Simulation summary

Calculations on Cs3H3KNa2P3 (R3, no. 146) with HSE yield a calculated band gap of 1.76 eV.

Calculations on the Ag2Ti (10-11) surface (P6/mmm, no. 191) (8.9 Å thick) with rev-vdW-DF2 yield a calculated band gap of 0.00 eV.